DFT results

According to r2SCAN+rVV10, the reaction Na-O + NH3 → Na-NH2 + H-O of one molecule with one Na-O bond in amorphous Na2Si2O5 network (at one 2.27 Å bond picked for a low transition state, with the attacked Na bonded to 4 O, and the leaving O to 1 Si and 3 Na at angles of 88°, 120° and 139° to the bond, in the product) (remark: a learned potential made the glass; other bonds change too) has a partial charge of the attacked sodium from Bader analysis of 0.86 e, a leaving O Bader charge of -1.50 e, an atoms-in-molecules (AIM) net charge of the molecule's nitrogen of -1.50 e and a partial charge (Bader) on the transferred H of 0.66 e.